C6Cl2N4S2 (P21/c), at 2 GPa by r2SCAN+D3(BJ) → hole mass (harmonic mean over directions) 2.939 m_e
C2H12Ga2N2 (P21/c), at 8 GPa by rVV10 → volume 7 Å³/atom
orthorhombic MnFe3PtNi (Pmm2, No. 25), at 7.5 GPa by DFT (PBEsol) (remark: doubtful) → longest distance from Pt to its first shell of neighbours 2.583 Å, change in volume -3.395 %
Al6MoO12 (R-3) by PET-OMAD-S (machine-learned potential) → lowest optical phonon at the zone centre (negative if imaginary) 199.9 cm⁻¹
Pr2Ru2Al2C (C2/m) by r2SCAN+SOC → net moment 0.6 μB/atom
tetragonal CaPt2Au4 (I4/mmm, No. 139), +1.2% uniaxial strain along [110] by HISS → theoretical band gap 0.0 eV
rhombohedral La2MoWN6 (R3, No. 146) by DFT (PBEsol) → mean electron mass 0.72 m_e
orthorhombic AlGaS2Te (Pmm2, No. 25), +4.5% shear strain between [100] and [001] by DFT (PBEsol) (remark: doubtful) → mean electron mass 0.44 m_e
CaFe2O4-type CaV2O4 by optB88-vdW (remark: doubtful: the average over energy may be far from the value at the Fermi level itself, and can even change the other way) → density of states within about 0.4 eV of the Fermi level 0.548 states/eV per atom
RuRe3 (P21/m) by r2SCAN meta-GGA → mean distance from the Re site to its 12 nearest neighbours 2.739 Å
monoclinic PNO2Br6 (C2/m, No. 12) by rev-vdW-DF2 → theoretical band gap 0.3 eV
YbSb2O4I (P4/mmm) by MACE-MPA-0 (machine-learned potential) → lowest optical phonon at the zone centre (negative if imaginary) 37.36 cm⁻¹